First-principles data

Within r2SCAN, Sc at a symmetric tilt GB (Σ11, GB plane (332), rotation axis [1-10]) in Mo (bcc) (dopant on Mo site, 4.3 dopant atoms/nm²) is found to have a closest Sc-Mo approach of 2.73 Å, a Bader-analysis charge state of the scandium solute (negative = electrons gained) of 1.42 e and an extra boundary-normal displacement of the grains compared with the clean boundary (positive = expansion) of 0.10 Å.